Computed values

PBEsol on HSE06 geometries predicts that the mean line of the regular Si atoms inside the amorphous SiO2 in a stack of SiO2 on Si(001) under 1.5% biaxial tension (remark: one small model of the interface; the frozen core made Si's shifts 12% too large in test molecules) has a σ of the initial-state Si 2p core-level shifts over atoms of 0.25 eV.